Computed values

With PBEsol, we obtain for Fe in I4/mmm a density of states within about 0.4 eV of the Fermi level of 1.329 states/eV per atom and a largest spin moment on one atom of 1.251 μB. When Fe (γ (fcc), Fm-3m) is measured, the ordered moment is 0.7 μB (for Fe, approximate, metastable γ-Fe at low temperature).
With PBE+D3(BJ), we obtain for Nb2Mo2Se5Te3 in P3m1 a density of states within about 0.4 eV of the Fermi level of 0.442 states/eV per atom, a spin polarisation near the Fermi level of -7.30 % and a largest spin moment on one atom of 0.273 μB.
Calculations on MoTi2C2Si in P-6m2 with PBE (remark: doubtful: the average over energy may be far from the value at the Fermi level itself, and can even change the other way) yield a density of states within about 0.4 eV of the Fermi level of 0.432 states/eV per atom.
Calculations on Zr3Si5Ge8 in Pmm2 with r2SCAN yield a density of states within about 0.4 eV of the Fermi level of 0.469 states/eV per atom.
With PBE, we obtain for MnFe3 in C2/m (+1.5% uniaxial strain along [001]) a density of states within about 0.4 eV of the Fermi level of 1.170 states/eV per atom, a largest spin moment on one atom of 1.916 μB, an energy relative to the unstrained cell of 3.261 meV/atom and a uniaxial stress, positive in tension of 6.349 GPa.
With PBE, we obtain for ordered Ba0.75Sr0.25Si2 in Cmmm ((001) plane strained biaxially by +1.6%) a density of states within about 0.4 eV of the Fermi level of 0.466 states/eV per atom.
With PBE, we obtain for Ta5N6 in P63/mcm (remark: doubtful) a density of states within about 0.4 eV of the Fermi level of 0.281 states/eV per atom.
Calculations on MgZn4CuO6 in P3m1 (cell parameters taken from MgZn4CdO6) with r2SCAN yield a density of states within about 0.4 eV of the Fermi level of 0.177 states/eV per atom, a spin polarisation near the Fermi level of -81.61 % and a largest spin moment on one atom of 0.631 μB.
Calculations on ordered W0.75Mo0.25Si2 in C2/m (under 10 GPa pressure) with WC yield a density of states within about 0.4 eV of the Fermi level of 0.114 states/eV per atom.
Calculations on Ta2NbC3 in Ima2 with LDA yield a density of states within about 0.4 eV of the Fermi level of 0.568 states/eV per atom.
Calculations on Na9Ga4 in Cmcm (cell parameters taken from Na9Sn4) with PBEsol yield a density of states within about 0.4 eV of the Fermi level of 0.476 states/eV per atom.
With rev-vdW-DF2, we obtain for Ga3Al3N4Sb2 in P3m1 a density of states within about 0.4 eV of the Fermi level of 0.206 states/eV per atom.
Calculations on Ti3Co2Ni2Si5 in Pmm2 ((001) plane strained biaxially by +3%) with r2SCAN yield a density of states within about 0.4 eV of the Fermi level of 0.440 states/eV per atom.
Calculations on Mo4InS8 in F-43m with PBE (remark: doubtful) yield a density of states within about 0.4 eV of the Fermi level of 0.377 states/eV per atom and a spin polarisation near the Fermi level of -15.15 %.
With r2SCAN, we obtain for In3Cu5O4 in C2/m a density of states within about 0.4 eV of the Fermi level of 0.079 states/eV per atom.
With r2SCAN, we obtain for In5AlBi6 in P-4m2 (remark: doubtful) a density of states within about 0.4 eV of the Fermi level of 0.213 states/eV per atom.